Computed values

rhombohedral EuOF | DFT-r2SCAN | Eu c-axis RMS displacement at 298 K: 0.063 Å | √⟨u_⊥c²⟩ of Eu at 298 K: 0.062 Å | O c-axis RMS displacement at 298 K: 0.077 Å | √⟨u_⊥c²⟩ of O at 298 K: 0.076 Å | F c-axis RMS displacement at 298 K: 0.087 Å | √⟨u_⊥c²⟩ of F at 298 K: 0.089 Å
high-pressure clinoenstatite (MgSiO3) (space group C2/c) | DFT-r2SCAN | square root of the a-axis mean-square displacement of O at 298 K: 0.071 Å | u_rms(O) along b at 298 K: 0.073 Å | O c-axis RMS displacement at 298 K: 0.069 Å
orthorhombic WFeB (space group Pnma) | DFT-r2SCAN | square root of the a-axis mean-square displacement of W at 298 K: 0.048 Å | u_rms(W) along b at 298 K: 0.048 Å | W c-axis RMS displacement at 298 K: 0.049 Å | square root of the a-axis mean-square displacement of Fe at 298 K: 0.051 Å | u_rms(Fe) along b at 298 K: 0.059 Å | Fe c-axis RMS displacement at 298 K: 0.050 Å
monoclinic BaMnAlF7 (space group C2/c) | r2SCAN+U | square root of the a-axis mean-square displacement of Al at 298 K: 0.088 Å | u_rms(Al) along b at 298 K: 0.082 Å | Al c-axis RMS displacement at 298 K: 0.083 Å | square root of the a-axis mean-square displacement of F at 298 K: 0.124 Å | u_rms(F) along b at 298 K: 0.116 Å | F c-axis RMS displacement at 298 K: 0.118 Å